First-principles data

Crystal  Space group  System  Theory  Remark  Result
tetragonal LaPd$_2$Sb$_2$  P4/nmm  r2SCAN-relaxed structure  DFT (r2SCAN)  -  (ρ₀λ)_a, constant mean free path 18.3 ×10⁻¹⁶ Ω m²; product of bulk resistivity and electron mean free path for current along c, with constant mean free path 33.5 ×10⁻¹⁶ Ω m²; ρλ product (constant mean free path, from the direction-averaged conductivity) 21.6 ×10⁻¹⁶ Ω m²
hexagonal YZnSn  P6$_3$/mmc  r2SCAN-relaxed structure  DFT (PBEsol)  -  (ρ₀λ)_a, constant mean free path 37.7 ×10⁻¹⁶ Ω m²; product of bulk resistivity and electron mean free path for current along c, with constant mean free path 85.0 ×10⁻¹⁶ Ω m²; ρλ product (constant mean free path, from the direction-averaged conductivity) 46.3 ×10⁻¹⁶ Ω m²
CaPtSi  Pnma  r2SCAN structure, axes b < a < c  hybrid DFT (HSE06)  -  (ρ₀λ)_a, constant mean free path 21.7 ×10⁻¹⁶ Ω m²; b-axis ρ₀λ figure of merit in the constant-mean-free-path approximation 12.5 ×10⁻¹⁶ Ω m²; product of bulk resistivity and electron mean free path for current along c, with constant mean free path 16.4 ×10⁻¹⁶ Ω m²; ρλ product (constant mean free path, from the direction-averaged conductivity) 16.0 ×10⁻¹⁶ Ω m²
L12 VIr$_3$  -  -  hybrid DFT (HSE06)  not checked against measurements; this method has a lower state, which isn't used  resistivity–mean free path product, constant-λ approximation 11.3 ×10⁻¹⁶ Ω m²
monoclinic Re$_2$SbO$_6$  C2/c  r2SCAN-optimized geometry with lattice parameters b < c < a  DFT (PBEsol)  -  ρλ product (constant mean free path, from the direction-averaged conductivity) 29.1 ×10⁻¹⁶ Ω m²
tetragonal LaAuAl$_3$  I4mm  r2SCAN-relaxed structure  hybrid DFT (HSE06)  -  (ρ₀λ)_a, constant mean free path 22.1 ×10⁻¹⁶ Ω m²; product of bulk resistivity and electron mean free path for current along c, with constant mean free path 24.1 ×10⁻¹⁶ Ω m²; ρλ product (constant mean free path, from the direction-averaged conductivity) 22.7 ×10⁻¹⁶ Ω m²
Chevrel-phase LuMo$_6$Se$_8$  -  r2SCAN-relaxed structure  LAK  -  (ρ₀λ)_a, constant mean free path 111 ×10⁻¹⁶ Ω m²; product of bulk resistivity and electron mean free path for current along c, with constant mean free path 25.3 ×10⁻¹⁶ Ω m²; ρλ product (constant mean free path, from the direction-averaged conductivity) 52.2 ×10⁻¹⁶ Ω m²
orthorhombic ZrCuGe  Pnma  r²SCAN geometry, b < a < c setting  DFT (r2SCAN)  -  (ρ₀λ)_a, constant mean free path 14.3 ×10⁻¹⁶ Ω m²; b-axis ρ₀λ figure of merit in the constant-mean-free-path approximation 24.7 ×10⁻¹⁶ Ω m²; product of bulk resistivity and electron mean free path for current along c, with constant mean free path 25.2 ×10⁻¹⁶ Ω m²; ρλ product (constant mean free path, from the direction-averaged conductivity) 20.0 ×10⁻¹⁶ Ω m²